Simulation summary

Formula  Theory  Remark  Result
delafossite PtCoO2(0001) on top of cubic SiC2N4(111)  r2SCAN+rVV10 with HSE06 band edges  this method failed a lab check: a barrier's change between two metals on one substrate  n-SBH 3.51 eV; p-SBH 2.06 eV
1L GaSe on an IrO2(110) electrode  r2SCAN+rVV10 with HSE06 band edges  this method failed a lab check: a barrier's change between two contacts, against spectra  n-SBH 2.32 eV; p-SBH 0.671 eV
bcc V(110) on top of pyrochlore Ca2Nb2O7(110)  r2SCAN+rVV10 with HSE06 band edges  this method failed a lab check: a barrier's change between two metals on one substrate  n-SBH 0.205 eV; p-SBH 2.72 eV
monolayer ZrNCl on Co(0001)  r2SCAN+rVV10 with HSE06 band edges  this method failed a lab check: a barrier's change between two contacts, against spectra  n-SBH 0.279 eV; p-SBH 2.60 eV
tetragonal ZrH2(112) on top of ferroelectric orthorhombic ZrO2(100)  r2SCAN+rVV10 with HSE06 band edges  this method failed a lab check: a barrier's change between two metals on one substrate  n-SBH 1.04 eV; p-SBH 4.46 eV
Pnma CoB(001) on Pnma YAlO3(110)  r2SCAN+rVV10 with HSE06 band edges  this method failed a lab check: a barrier's change between two metals on one substrate  n-SBH 2.80 eV; p-SBH 4.56 eV
CoSi2/In2AsP(001) interface  r2SCAN with HSE06 band edges  this method failed a lab check: a barrier's change between two contacts on one III–V crystal; this method failed a lab check: a barrier's change between two nitrides or other such compounds on Si or Ge  n-SBH 0.0645 eV; p-SBH 0.686 eV
Fm-3m Al(110) on Pnma MoO3(100)  r2SCAN+rVV10 with HSE06 band edges  this method failed a lab check: a barrier's change between two metals on one substrate  n-SBH 0.158 eV; p-SBH 3.05 eV
MoSi2/AlAs(110) interface  r2SCAN with HSE06 band edges  this method failed a lab check: a barrier's change between two contacts on one III–V crystal; this method failed a lab check: a barrier's change between two nitrides or other such compounds on Si or Ge  n-SBH 0.921 eV; p-SBH 1.07 eV
fcc Al(110) on top of tetragonal AgAlS2(101)  r2SCAN+rVV10 with HSE06 band edges  this method failed a lab check: a barrier's change between two metals on one substrate  n-SBH 1.43 eV; p-SBH 1.76 eV
fcc Ag(111) on top of rhombohedral Ba3Nb2O8(0001), fit 2  r2SCAN+rVV10 with HSE06 band edges  this method failed a lab check: a barrier's change between two metals on one substrate  n-SBH 2.95 eV; p-SBH 3.24 eV
1L Sb2Te3 on a TaSe2 electrode  r2SCAN+rVV10 with HSE06 band edges  this method failed a lab check: a barrier's change between two contacts, against spectra  n-SBH 0.552 eV; p-SBH 0.182 eV
Pd(111)/fluorite-structured CaF2(111) stack  r2SCAN+rVV10 with HSE06 band edges  -  n-SBH 4.48 eV
Pm-3m NdHg(100) on P4/nmm ThOTe(001)  r2SCAN+rVV10 with HSE06 band edges  this method failed a lab check: a barrier's change between two metals on one substrate; 4f levels left out  n-SBH -0.353 eV; p-SBH 0.895 eV
tetragonal TiAl(101) on top of α-SrTa2O6(100)  r2SCAN+rVV10 with HSE06 band edges  this method failed a lab check: a barrier's change between two metals on one substrate  n-SBH 0.189 eV; p-SBH 4.61 eV
fcc Au(110) on top of tetragonal InGaP2(100) [zincblende (110)]  r2SCAN+rVV10 with HSE06 band edges  this method failed a lab check: a barrier's change between two metals on one substrate  n-SBH 1.02 eV; p-SBH 0.762 eV
hexagonal MnAs(10-10) on top of cubic Ag2O(110)  r2SCAN+rVV10 with HSE06 band edges  this method failed a lab check: a barrier's change between two metals on one substrate  n-SBH 0.144 eV; p-SBH 0.886 eV
1L SnSe2 on a Nb2CS2 electrode  r2SCAN+rVV10 with HSE06 band edges  this method failed a lab check: a barrier's change between two contacts, against spectra  n-SBH 0.631 eV; p-SBH 0.804 eV
1L InSe on a NbSe2 electrode  r2SCAN+rVV10 with HSE06 band edges  this method failed a lab check: a barrier's change between two contacts, against spectra  n-SBH 1.53 eV; p-SBH 0.883 eV
Y/BeTe(001) interface  r2SCAN with HSE06 band edges  this method failed a lab check: a barrier's change between two contacts on one III–V crystal; this method failed a lab check: a barrier's change between two nitrides or other such compounds on Si or Ge  n-SBH 0.909 eV; p-SBH 1.50 eV
orthorhombic Ru5Si3(010) on top of tetragonal MgSiAs2(110)  r2SCAN+rVV10 with HSE06 band edges  this method failed a lab check: a barrier's change between two metals on one substrate  n-SBH 0.719 eV; p-SBH 1.04 eV
cubic HfC(100) on top of β-Lu2Si2O7(110)  r2SCAN+rVV10 with HSE06 band edges  this method failed a lab check: a barrier's change between two metals on one substrate  n-SBH 2.20 eV; p-SBH 4.53 eV
pyrite-type PdSb2(110) on top of fluorite-type UN2(110)  r2SCAN+rVV10 with HSE06 band edges  this method failed a lab check: a barrier's change between two metals on one substrate  n-SBH 0.184 eV; p-SBH 1.16 eV
Ta on InGaAs2(001)  r2SCAN with HSE06 band edges  this method failed a lab check: a barrier's change between two contacts on one III–V crystal; this method failed a lab check: a barrier's change between two nitrides or other such compounds on Si or Ge  n-SBH -0.0276 eV; p-SBH 0.547 eV